First-principles data

Si(001)(2×1)-H, band of the scissor of GeH2 bonded to two Si (2 modes per cell) at the reacting site before the step H* + H* → H2(g) (with one atom from each of two neighbouring top atoms that aren't dimerised (GeH-H and GeH-H); each site atom also has an outer H), 2.4 nm² per periodic cell / r2SCAN+rVV10 / intensity-weighted average harmonic wavenumber: 847 cm-1 / harmonic wavenumber after deuteration (H → D): 603 cm-1
bare Ru(0001), band of the C-C stretch of CH3 bonded to C (mixed with the rock of CH3 bonded to C; skeletal bend at S bonded to C and three Ru; one mode per cell) at the reacting site after the step EtSH → SEt* + H* (EtSH dissociates at a bond to H), 1.0 nm² cell / r2SCAN+rVV10 (remark: such values missed their lab check in r2SCAN+rVV10; the product may have lower forms) / harmonic vibrational frequency: 1055 cm-1 / harmonic wavenumber after deuteration (H → D): 899 cm-1
alpha-quartz SiO$_2$ (P3$_2$21), F incorporated on the O sublattice neighboring C incorporated on the Si sublattice (FO–CSi), charge +1, C1 symmetry, local vibrational mode: the highest of 4 / DFT-r2SCAN (remark: its lab check passed, but had no case like this) / harmonic frequency: 1533 cm-1 / harmonic frequency with ¹³C substituted for ¹²C at the defect C atom: 1493 cm-1 / harmonic frequency ω with an O atom 1.27 Å away from the defect's C labeled as ¹⁸O instead of ¹⁶O: 1518 cm-1
hydroxylated monoclinic HfO$_2$($\bar{1}$11) slab carrying 2.3 bridging and 2.3 terminal OH groups per square nanometer, band of the antisymmetric Hf-O stretch of O bonded to three Hf (mixed with the skeletal bend at Hf bonded to seven O; one mode per cell) at the reacting site after the step O-H* + HfI4 → O-HfI3* + HI, 1.3 nm² per periodic cell / DFT-PBEsol (remark: such values missed their lab check in r2SCAN+rVV10; the product may have lower forms) / harmonic vibrational frequency: 656 cm-1